DFT results

crystal, symmetry, case, theory, remark, total magnetic moment per atom [Bohr magnetons per atom]
FeCuO, P4/nmm, -, MVS, not the ground state, 1.32
MoSn2O6, P42/mnm, "(001) surface, 14.6 Å film", DFT (PBEsol), -, 0.06
Mn2Pd3Cu, "P4/mmm, No. 123", -, N12, not the ground state, 1.45
TiCo2Se3, "P21/m, No. 11", "sheet, thickness 1 layer", GAM, -, 0.60
CoPtNi2, I-4m2, -, HISS, -, 1.08
Fe2CoNi2, "R-3m, No. 166", "(10-11) surface plane, d_slab = 8.5 Å", DFT (r2SCAN), -, 1.82
Al2VO5, "Cmcm, No. 63", "(001) surface plane, d_slab = 9.6 Å", DFT (r2SCAN), -, 0.12
FeCuSbAsO6, "R3, No. 146", -, EV93, -, 0.30
Ti3Co5Al2, "P4/mmm, No. 123", "(110) surface plane, d_slab = 8.2 Å", DFT (r2SCAN), doubtful, 0.21
Fe5Co6Al, "Immm, No. 71", "(001) surface plane, d_slab = 17.9 Å", DFT (PBEsol), -, 1.89
NbCrTe5, "P21/m, No. 11", "(010) surface plane, d_slab = 7.6 Å", DFT (PBEsol), -, 0.36
CrAl3, "P63/mmc, No. 194", "(0001) surface plane, d_slab = 9.1 Å", WC, -, 0.51
CrMnSe4, "P2/m, No. 10", "sheet, thickness 1 layer", hybrid DFT (HSE06), -, 0.90
KNaLiNiO2, I-4m2, -, LDA+U, -, 0.17
CrMoFe8Rh2, "P-4m2, No. 115", -, DFT (PBEsol), doubtful, 0.93
FeCuO3, R-3, -, LDA+U, not the ground state, 0.60
Ni5Al, -, "(010) film, slab thickness ca. 11 Å, Miller indices {110} in the underlying cubic lattice, Cu substitution at the outermost Ni positions", DFT (PBEsol), -, 0.08
CoPt3, Pm-3m, "(111) surface, 4.4 Å film", hybrid DFT (HSE06), -, 0.86
MnPt2Ni9, -, "(0001) film, slab thickness ca. 12 Å, Miller indices {111} in the underlying cubic lattice, Co substitution at the outermost Ni positions", DFT (PBEsol), -, 1.09
VSnS4, "P21/c, No. 14", -, OFR2, -, 0.22
In2MnNiO6, P21/c, -, PBEsol+U, -, 0.50
FeCo5, "P4/mmm, No. 123", "(110) surface plane, d_slab = 10.4 Å", hybrid DFT (HSE06), -, 2.09
Cd2CuP2O8, "P-1, No. 2", "(001) surface plane, d_slab = 6.5 Å", DFT (r2SCAN), -, 0.08
RhWO5, "Pmma, No. 51", -, DFT (PBEsol), -, 0.04